DFT results

With r2SCAN meta-GGA, we obtain for an O atom (bonded to 2 In and 2 Ga; 2.72 Å from the defect) at an O vacancy (charge +2; the missing O was bonded to 3 In and 1 Zn; nearest metals In at 2.2 Å, In at 2.4 Å, Zn at 2.5 Å, In at 2.5 Å and Zn at 3.1 Å) in amorphous InGaZnO₄ (a-InGaZnO₄) (remark: not checked against measurements; a learned potential made the glass; without the cell's charged background, about 0.2 eV higher per unit of positive charge; with the core hole its sign may differ) an O 1s binding energy shift in the initial-state approximation, relative to the O mean in the pristine film of 0.60 eV and an O 1s binding energy shift in the initial-state approximation, relative to the same atom without the defect of 0.63 eV.